Simulation summary

Formula  Space group  System  Theory  Remark  Result
Pb4AuRh  I422, #97  +2% biaxial strain in the (001) plane, other dimensions held  PET-OMat-S (machine-learned potential)  -  strain energy 7.452 meV/atom; avg. in-plane stress (+ = tension) 2.240 GPa
cubic ZrBaO3  Pm-3m, #221  +1% biaxial strain in the (110) plane  PBE  -  strain energy 2.745 meV/atom; avg. in-plane stress (+ = tension) 2.837 GPa
NiPtGeSi  Pmn21, #31  +1.2% biaxial strain in the (001) plane  PET-OMat-S (machine-learned potential)  -  strain energy 2.597 meV/atom; avg. in-plane stress (+ = tension) 2.307 GPa
buetschliite (CaK2C2O6)  -  +3% biaxial strain in the (0001) plane  MACE-MPA-0 (machine-learned potential)  -  strain energy 9.995 meV/atom; avg. in-plane stress (+ = tension) 3.525 GPa
ordered Sn0.2Si0.8  R-3m, #166  +2.4% biaxial strain in the (10-10) plane  PET-OMat-S (machine-learned potential)  -  strain energy 12.30 meV/atom; avg. in-plane stress (+ = tension) 3.419 GPa
ordered In0.75Ga0.25N  C2/m, #12  -0.8% biaxial strain in the (001) plane  PET-MAD-S 1.6 (machine-learned potential)  -  strain energy 1.667 meV/atom; avg. in-plane stress (+ = tension) -2.883 GPa
Ga4ZnCdO8  F-43m, #216  -3.6% biaxial strain in the (110) plane  PBEsol  -  strain energy 26.77 meV/atom; avg. in-plane stress (+ = tension) -10.61 GPa
MoW2O9  Cmmm, #65  +1.2% uniaxial strain along [010]  PET-OMAD-S (machine-learned potential)  -  strain energy 2.218 meV/atom; uniaxial normal stress (compression negative) 3.971 GPa
Ta6O13  C2/m, #12  +2.4% biaxial strain in the (001) plane  PBE  doubtful  strain energy 18.28 meV/atom
A15 V3Ga  Pm-3n  +2.25% uniaxial strain along [001], other dimensions held  PET-OMat-S (machine-learned potential)  -  strain energy 2.729 meV/atom; uniaxial normal stress (compression negative) 2.706 GPa
ZnGaInO4  R3m, #160  +1.5% biaxial strain in the (0001) plane, other dimensions held  PBE+D3(BJ)  -  strain energy 6.173 meV/atom; avg. in-plane stress (+ = tension) 5.162 GPa
Ge3SSeTe  Cm, #8  +2.4% uniaxial strain along [001]  PBE  -  strain energy 1.150 meV/atom; uniaxial normal stress (compression negative) 0.622 GPa
ordered CdSe0.5Te0.5  R3m, #160  -2% biaxial strain in the (0001) plane  r²SCAN+rVV10  -  strain energy 6.179 meV/atom; avg. in-plane stress (+ = tension) -1.593 GPa
InGa2P3  I-4m2  +2.25% shear strain between [100] and [001]  MACE-MPA-0 (machine-learned potential)  -  strain energy 1.675 meV/atom; shear stress σs 1.047 GPa
Sn4S2SeTe  C2/m, #12  +1% biaxial strain in the (100) plane, other dimensions held  PET-OMat-S (machine-learned potential)  -  strain energy 1.859 meV/atom; avg. in-plane stress (+ = tension) 1.044 GPa
K2SnGeCl6  Pm  -1.5% biaxial strain in the (100) plane  PBEsol  -  strain energy 0.976 meV/atom; avg. in-plane stress (+ = tension) -0.280 GPa
δ-GaSe  P63mc  +1.2% biaxial strain in the (0001) plane  CHGNet 0.3.0+D3(BJ) (machine-learned potential)  -  strain energy 1.886 meV/atom; avg. in-plane stress (+ = tension) 1.065 GPa
CoMn2Li2O8  C2/m, #12  +2% biaxial strain in the (001) plane, other dimensions held  MACE-MPA-0 (machine-learned potential)  -  strain energy 7.234 meV/atom; avg. in-plane stress (+ = tension) 5.275 GPa
Sn4Ge7Si  P3m1  +1.5% shear strain between [0001] and [11-20]  r2SCAN  -  strain energy 0.582 meV/atom; shear stress σs 0.478 GPa
Al3GaIn2P6  Cm, #8  -1% uniaxial strain along [010]  PET-OMat-S (machine-learned potential)  -  strain energy 0.774 meV/atom; uniaxial normal stress (compression negative) -1.093 GPa
LaKO2  R-3m, #166  +3.6% biaxial strain in the (10-10) plane, other dimensions held  PBE  -  strain energy 21.33 meV/atom; avg. in-plane stress (+ = tension) 4.601 GPa
SnNa4S4  P-421c, #114  +2% uniaxial strain along [110]  PET-OMAD-S (machine-learned potential)  -  strain energy 0.927 meV/atom; uniaxial normal stress (compression negative) 0.616 GPa
Cu7Ni  C2/m, #12  +2.4% biaxial strain in the (001) plane, other dimensions held  GFN1-xTB (tight binding)  -  strain energy 8.447 meV/atom; avg. in-plane stress (+ = tension) 3.327 GPa
willemite-II Si3N4  -  +3.38% shear strain between [001] and [110]  r²SCAN+D4  -  strain energy 7.952 meV/atom; shear stress σs 7.925 GPa